DFT results

Within RS-DDH+SOC, Sb replacing As (site 1 of 2) in Al3In2PAs4 (I-4m2) (1 in 12) is found to have a calculated largest energy gap near the Fermi level of 1.419 eV and a calculated electronic gap between occupied and empty levels of 1.419 eV. The neutral P self-interstitial in Al5GaP3As3 (Pm) (24-atom cell) was studied in WC, where its calculated largest energy gap near the Fermi level equals 0.282 eV and its calculated electronic gap between occupied and empty levels equals 0.000 eV. KAsSeO6 (P312) was studied in MGGAC, where its calculated largest energy gap near the Fermi level equals 3.980 eV and its calculated electronic gap between occupied and empty levels equals 3.980 eV. Ge replacing Tl in GaTlF6 (R-3) (1 in 4) was studied in r2SCAN+D3(BJ)-ATM, where its calculated largest energy gap near the Fermi level equals 3.256 eV and its calculated electronic gap between occupied and empty levels equals 0.000 eV.